DFT results

With HSE, we obtain for the (110) face of cubic RuRhAl$_2$ (Fm-3m) (t$_{film}$ = 6.3 Å) (remark: doubtful: it includes the strain energy of another functional's geometry) a surface energy per unit area of 2.51 J/m^2.
Calculations on a neutral Ta-on-Cr antisite in Ta3Cr (P4/mmm) (32-atom cell) with GGA-PBEsol yield a N(E) within ~0.4 eV of E$_F$ of 1.149 states/eV per atom.
Calculations on the point defect Al$_{Co}$ in tetragonal IrCoGa$_2$ (P4/mmm) (site fraction 1/8) with r²SCAN (remark: doubtful) yield a N(E) within ~0.4 eV of E$_F$ of 0.280 states/eV per atom, a spin polarisation near the Fermi level of 20.53 %, a net spin magnetisation per cell of 4.108 μ_B and a largest local spin magnetic moment μ$_{spin}$ of 1.034 μ_B.
Calculations on Pt6Al8Si (R-3) with MACE-MPA-0 (machine-learned potential) yield a polycrystalline shear modulus in the Voigt-Reuss-Hill approximation of 68.33 GPa, an isotropic Young's modulus in the Voigt–Reuss–Hill (VRH) scheme of 179.8 GPa, a c$_{11}$ of 245.4 GPa, a c$_{12}$ of 118.7 GPa, a c$_{13}$ of 121.3 GPa and a c$_{33}$ of 252.6 GPa.